First-principles data

At the LAK on r2SCAN geometries level, an O atom (bonded to 1 In, 1 Ga and 1 Zn; to 1 In, 1 Ga and 2 Zn without the defect; 3.34 Å from the defect) at interstitial H (charge +1; as a hydroxyl; nearest metals In at 2.6 Å, Zn at 2.6 Å, Ga at 2.7 Å, In at 2.8 Å and Zn at 2.8 Å) in low-density amorphous structure of InGaZnO₄ at 5.24 grams per cubic centimetre (remark: such values missed their lab check; a learned potential made the glass) shows a C_Q(¹⁷O) of 4.18 MHz.